Computed values

| Formula | Symmetry | Case | Theory | Remark | Result |
|---|---|---|---|---|---|
| Fe3Ni3Sb4 | C2/m | - | r²SCAN+rVV10 | - | volume 16 Å³ per atom |
| V11MnGa6N6 | P31m | - | r²SCAN | - | density 6.60 g/cm³; energy above competing phases 24 meV/atom; cohesive energy 5.02 eV/atom; states at Fermi level 0.49 per eV per atom |
| (101)-oriented aluminium sulfide surface | I-42d | - | r²SCAN | may be polar | surface energy 0.3 J/m² |
| PtAlCrSe4 | C2/m | - | r²SCAN+rVV10 | - | energy of formation -0.6 eV per atom |
| Hg2ZnO2 | C2 | - | r²SCAN | - | net moment 0.0 μB per atom |
| (10-11)-oriented ScMo2N3 surface | P63/mmc | - | r²SCAN | - | surface energy 1.4 J/m² |
| Fe3Rh4Sn | Im-3m | - | r²SCAN | - | net moment 0.0 μB per atom |
| AuAlSi2 | Cmc21 | - | r²SCAN | - | density 6.15 g/cm³; energy above competing phases 52 meV/atom; cohesive energy 4.24 eV/atom; states at Fermi level 0.10 per eV per atom |
| CaCr2S4 | Pnma | (100) surface | r²SCAN | - | ionization potential 4.7 eV |
| Zr3MnCuAs4 | P63mc | - | r²SCAN | - | largest atomic moment 3.66 μB; magnetisation 0.00 T; size of the spin polarisation at Fermi level 0.00 %; lead of parallel spins over the best other order -37 meV per magnetic atom |
| Cr(OH)Cl2·H2O | I41 | - | r²SCAN+U | - | lead of the best altermagnetic order over the best other -1.1 meV per magnetic atom |
| Co4PdS5 | I-4 | - | r²SCAN | - | net moment 0.0 μB per atom |
| Ba2RuNbO6 | I41/amd | double counting: following, bands: r2scan, kelvin: 600 | r²SCAN+DMFT at 600 K | - | magnetic ions' share of the states at the poorer edge of the gap by DMFT, taken as 0 if there is no gap or a wide band sets it 0.00 % |
| MnTi2GeO6 | P-1 | - | r²SCAN+U | - | net moment 0.0 μB per atom |
| Ni3Mo8N12 | C2/m | - | r²SCAN | - | volume 10 Å³ per atom |
| (101)-oriented Bi2Fe3O7 surface | P21 | - | r²SCAN+rVV10 | - | surface energy 0.7 J/m² |